Computed values

Calculations on ZrSiC2 (R3m, No. 160) ((0001) plane strained biaxially by +3.6%) with PBEsol yield a calculated direct gap Eg,dir of 1.130 eV.
In experiments on unstrained SrTiO3 (cubic perovskite), the smallest direct gap is 3.75 eV (298 K, Gamma-Gamma). Calculations on SrTiO3 (P63/mmc) (+1.2% biaxial strain in the (0001) plane) with PBE yield a calculated direct gap Eg,dir of 1.748 eV.